{"formula": "monoclinic Cd2K2SnTe4", "sg": "C2/m, #12", "xc": "r²SCAN+rVV10 shifted to the HSE06 gap", "refractive index n for 589 nm light polarised almost normal to the a–b plane": 3.26, "n (E ∥ b, λ = 589 nm)": 3.37, "real part of the refractive index at 589 nm with the electric field 10° off the a axis": 3.41}
{"formula": "Ba2MgFe2B2P4O18", "sg": "P-1", "xc": "r²SCAN+U shifted to the HSE06 gap", "n at 589 nm along the indicatrix axis 29° from the crystallographic c axis": 1.69, "real part of the refractive index at 589 nm with the electric field 50° off the a axis": 1.70, "refractive index at 589 nm in a direction 37° from the b axis": 1.71}
{"formula": "monoclinic C20H17N3", "sg": "P2_1, #4", "xc": "r²SCAN+rVV10 shifted to the HSE06 gap", "n (E ∥ b, λ = 589 nm)": 1.64, "real part of the refractive index at 589 nm with the electric field 27° off the a axis": 2.25, "n at 589 nm along the indicatrix axis 29° from the crystallographic c axis": 2.91}
{"formula": "FeVO4", "sg": "Imma", "xc": "r²SCAN+U shifted to the HSE06 gap", "real part of the refractive index for E ∥ a at 589 nm": 2.74, "n (E ∥ b, λ = 589 nm)": 2.82, "index of refraction for c-polarized light (589 nm)": 2.38}
{"formula": "monoclinic AuLaSnTe3", "sg": "P2_1/m, #11", "xc": "r²SCAN+rVV10 shifted to the HSE06 gap", "real part of the refractive index at 589 nm with the electric field 35° off the a axis": 4.59, "n (E ∥ b, λ = 589 nm)": 4.65, "n at 589 nm along the indicatrix axis 24° from the crystallographic c axis": 4.98}
{"formula": "rhombohedral As2MgRb4", "sg": "R-3m, #166", "xc": "r²SCAN+rVV10 shifted to the HSE06 gap", "RI at 589 nm (polarization ⊥ c)": 2.47, "index of refraction for c-polarized light (589 nm)": 3.23}
{"formula": "rhombohedral Cr2O8SrTl2", "sg": "R-3m, #166", "xc": "r²SCAN shifted to the HSE06 gap", "RI at 589 nm (polarization ⊥ c)": 2.33, "index of refraction for c-polarized light (589 nm)": 2.31}
{"formula": "triclinic F6NaW", "sg": "P-1, #2", "xc": "r²SCAN+U+rVV10 shifted to the HSE06 gap", "real part of the refractive index at 589 nm with the electric field 26° off the a axis": 1.56, "n at 589 nm along the indicatrix axis 46° from the crystallographic c axis": 1.58, "n at 589 nm along the indicatrix axis 44° from the crystallographic c axis": 1.60}
{"formula": "6H-Ba3O9Sb2Zn", "xc": "r²SCAN shifted to the HSE06 gap", "RI at 589 nm (polarization ⊥ c)": 1.97, "index of refraction for c-polarized light (589 nm)": 1.98}
{"formula": "orthorhombic BaMg2MnTe4", "sg": "Cmcm, #63", "xc": "r²SCAN+rVV10 shifted to the HSE06 gap", "real part of the refractive index for E ∥ a at 589 nm": 3.18, "n (E ∥ b, λ = 589 nm)": 3.15, "index of refraction for c-polarized light (589 nm)": 3.23}
{"formula": "monoclinic Ca2FeMgO12Si4", "sg": "C2, #5", "xc": "r²SCAN+U shifted to the HSE06 gap", "n at 589 nm along the indicatrix axis 36° from the crystallographic c axis": 1.71, "n (E ∥ b, λ = 589 nm)": 1.72, "real part of the refractive index at 589 nm with the electric field 52° off the a axis": 1.74}
{"formula": "orthorhombic BrIn5Se5", "sg": "Pmn2_1, #31", "xc": "r²SCAN+rVV10 shifted to the HSE06 gap", "real part of the refractive index for E ∥ a at 589 nm": 3.53, "n (E ∥ b, λ = 589 nm)": 3.52, "index of refraction for c-polarized light (589 nm)": 3.36}
{"formula": "monoclinic Ce2Na3Se6Ti", "sg": "C2/m, #12", "xc": "r²SCAN+rVV10 shifted to the HSE06 gap", "refractive index along c* at a wavelength of 589 nm": 2.33, "real part of the refractive index for E ∥ a at 589 nm": 2.60, "n (E ∥ b, λ = 589 nm)": 2.66}
{"formula": "trigonal CoCu2GaO4", "sg": "P-3m1, #164", "xc": "r²SCAN+U shifted to the HSE06 gap", "RI at 589 nm (polarization ⊥ c)": 2.78, "index of refraction for c-polarized light (589 nm)": 2.48}
{"formula": "monoclinic Cl8K2TlU", "sg": "P2/m, #10", "xc": "r²SCAN+U shifted to the HSE06 gap", "refractive index n for 589 nm light polarised almost normal to the a–b plane": 1.76, "n (E ∥ b, λ = 589 nm)": 1.79, "real part of the refractive index at 589 nm with the electric field 9° off the a axis": 1.79}
{"formula": "monoclinic Ba3N6Pa2Sr", "sg": "C2/m, #12", "xc": "r²SCAN shifted to the HSE06 gap", "n at 589 nm along the indicatrix axis 40° from the crystallographic c axis": 2.88, "n (E ∥ b, λ = 589 nm)": 2.97, "real part of the refractive index at 589 nm with the electric field 24° off the a axis": 3.01}
{"formula": "Cm2SiCl2", "sg": "P-3m1", "xc": "r²SCAN+rVV10 shifted to the HSE06 gap", "RI at 589 nm (polarization ⊥ c)": 1.90, "index of refraction for c-polarized light (589 nm)": 3.46}
{"formula": "orthorhombic BaAgCmTe3", "sg": "Cmcm, #63", "xc": "r²SCAN+rVV10 shifted to the HSE06 gap", "real part of the refractive index for E ∥ a at 589 nm": 3.33, "n (E ∥ b, λ = 589 nm)": 3.28, "index of refraction for c-polarized light (589 nm)": 3.36}
{"formula": "trigonal IO6PbRh", "sg": "P312, #149", "xc": "r²SCAN shifted to the HSE06 gap", "RI at 589 nm (polarization ⊥ c)": 2.46, "index of refraction for c-polarized light (589 nm)": 2.25}
{"formula": "monoclinic Ni2O4Sr", "sg": "P2_1/m, #11", "xc": "r²SCAN+U shifted to the HSE06 gap", "n (E ∥ b, λ = 589 nm)": 2.29, "n at 589 nm along the indicatrix axis 18° from the crystallographic c axis": 2.65, "real part of the refractive index at 589 nm with the electric field 18° off the a axis": 2.69}
{"formula": "CsCaI2Cl", "sg": "P4/mmm", "xc": "r²SCAN+rVV10 shifted to the HSE06 gap", "RI at 589 nm (polarization ⊥ c)": 1.85, "index of refraction for c-polarized light (589 nm)": 1.79}
{"formula": "monoclinic EuCl3·6H2O", "sg": "P2/c, #13", "xc": "r²SCAN+rVV10 shifted to the HSE06 gap", "refractive index at 589 nm for light polarized almost perpendicular to the bc plane": 1.59, "n at 589 nm along the indicatrix axis 5° from the crystallographic c axis": 1.62, "n (E ∥ b, λ = 589 nm)": 1.63, "measured": "refractive index 1.5818 (at 589 nm, greatest principal value)"}
{"formula": "rhombohedral K2O9Si3Ti", "sg": "R3, #146", "xc": "r²SCAN shifted to the HSE06 gap", "RI at 589 nm (polarization ⊥ c)": 1.68, "index of refraction for c-polarized light (589 nm)": 1.65}
{"formula": "monoclinic AtCs2HO", "sg": "P2_1/m, #11", "xc": "r²SCAN+rVV10 shifted to the HSE06 gap", "n (E ∥ b, λ = 589 nm)": 1.79, "real part of the refractive index at 589 nm with the electric field 37° off the a axis": 1.79, "n at 589 nm along the indicatrix axis 18° from the crystallographic c axis": 1.80}